When titanium platinum germanide (TiPt2Ge3) [#6] is calculated with DFT-LDA, the calculated VBM–CBM gap is 0.00 eV. We ran r²SCAN on BaCaS4 [P2/c] and found that its calculated VBM–CBM gap is 2.11 eV. When PtSn [P63/mmc] (on the lattice of TiSn) is calculated with HSE, the calculated VBM–CBM gap is 0.00 eV. Experiment gives unstrained PtSn (B8_1, P63/mmc) a band gap of 0 eV (a metal, no gap). When La4Mg3Ga [R-3m] is calculated with HISS, the calculated VBM–CBM gap is 0.00 eV. We ran HSE on Ca2N4SeSr6 [#160] (+1.6% biaxial strain parallel to (0001)) and found that its calculated VBM–CBM gap is 0.81 eV. We ran AM05 on Cd3HgZn2Te6 [P3m1] (at 1 GPa) and found that its calculated VBM–CBM gap is 0.28 eV. When Al3RhGa2 [Immm] is calculated with HSE, the calculated VBM–CBM gap is 0.00 eV. When LiBa2CuSb2 [P-6m2] is calculated with AM05, the calculated VBM–CBM gap is 0.31 eV. We ran HISS on palladium copper silver oxide (Pd3CuAg2O6) [#10] and found that its calculated VBM–CBM gap is 0.00 eV. When the Co-Ag-Al compound Co2AgAl [#69] is calculated with PBEsol+DMFT, the calculated VBM–CBM gap is 0.00 eV. We ran PBE0 on tetragonal BaPbO3 [I4/mcm] (+1% biaxial strain in the (100) plane) and found that its calculated VBM–CBM gap is 1.04 eV. We ran optB86b-vdW on Ca6MgCd3Ga2 [I4mm] and found that its calculated VBM–CBM gap is 0.00 eV.